DFT results

RPBE ΔSCF on r²SCAN+rVV10 geometries run on uncovered (111) face of iridium, Cl atom (bonded to 3 Ir of the surface; one of 2 alike) of reacted Cl2 (split into 2 × Cl (on Ir)), at a coverage of 0.98/nm² (remark: not checked against measurements; other products may be lower) finished: Cl 2p3/2 core-level shift vs. Cl-bonded Cl in gaseous Cl2 (adsorbate-free surface work function added to the binding energy) = -3.60 eV